Computed values

We ran DFT-HSE06 on Zr₂Cu₄Se₅S (Cm) and found that its average distance from S to its 4 nearest neighbors is 2.565 Å and its average distance from Se to its 4 nearest neighbors is 2.538 Å.

When AgAlSeS (I212121) is calculated with DFT-HSE06, the average distance from S to its 4 nearest neighbors is 2.431 Å.

We ran DFT-HSE06 on Cu2CdSiS2Te2 (C2) and found that its average distance from S to its 4 nearest neighbors is 2.358 Å.

When Cd2SO (Cm) is calculated with DFT-PBEsol, the average distance from S to its 4 nearest neighbors is 2.500 Å and the average distance from O to its 4 nearest neighbors is 2.239 Å.

We ran DFT-r2SCAN on Zn₂CdMgTe₃S (Cm) and found that its average distance from S to its 4 nearest neighbors is 2.480 Å and its average distance from Te to its 4 nearest neighbors is 2.719 Å.

When Ga₂Ag₂Mg₂Se₃S₃ (P1) is calculated with DFT-HSE06, the average distance from S to its 4 nearest neighbors is 2.448 Å.

When Cd5ZnTe2S2Se2 (Cm) is calculated with DFT-HSE06, the average distance from S to its 4 nearest neighbors is 2.541 Å and the average distance from Te to its 4 nearest neighbors is 2.788 Å.

We ran DFT-HSE06 on ZnCd₅TeS₃Se₂ (Cm) and found that its average distance from S to its 4 nearest neighbors is 2.534 Å and its average distance from Te to its 4 nearest neighbors is 2.775 Å.

When Au₄Ag₄SeS₃ (Cm) is calculated with DFT-HSE06, the average distance from S to its 4 nearest neighbors is 2.419 Å and the average distance from Se to its 4 nearest neighbors is 2.516 Å.

When Cd₄S₃O (Cm) is calculated with DFT-PBEsol, the average distance from S to its 4 nearest neighbors is 2.512 Å and the average distance from O to its 4 nearest neighbors is 2.264 Å.

When NaCd2InSeS3 (Cm) is calculated with DFT-r2SCAN, the average distance from S to its 4 nearest neighbors is 2.575 Å and the average distance from Se to its 4 nearest neighbors is 2.677 Å.

When InAgSTe (Cc) is calculated with DFT-HSE06, the average distance from S to its 4 nearest neighbors is 2.543 Å.

We ran DFT-r2SCAN on BeZn3SeTeS2 (Pmm2) and found that its average distance from S to its 4 nearest neighbors is 2.318 Å.

When Zn₅Se₂S₂Te (Imm2) is calculated with DFT-PBEsol, the average distance from S to its 4 nearest neighbors is 2.344 Å.

When ZnHg₃Se₂STe (Cm) is calculated with DFT-r2SCAN, the average distance from S to its 4 nearest neighbors is 2.549 Å and the average distance from Se to its 4 nearest neighbors is 2.639 Å.

We ran DFT-r2SCAN on Hg3Zn3S4Te2 (Cm) and found that its average distance from S to its 4 nearest neighbors is 2.510 Å.